Computed values

Crystal & Symmetry & Case & Theory & Result \\
\hline
CH8N4O4Se & P-1, triclinic & - & HSE06+D3(BJ) & conduction-band effective mass 0.87 m_e \\
In2NiYb & Cmcm, orthorhombic & -1% uniaxial strain along [010] & HSE12s & D(E) averaged from about 0.2 eV below to about 0.2 eV above EF 0.333 states/eV per atom \\
CuMo4GeC2 & P-6m2, hexagonal & - & MACE-MPA-0 (machine-learned potential) & incompressibility 161 GPa \\
Sr2RuCuZn6 & C2/m & +2% biaxial strain in the (001) plane & HSE06 & volume 22 Å³/atom \\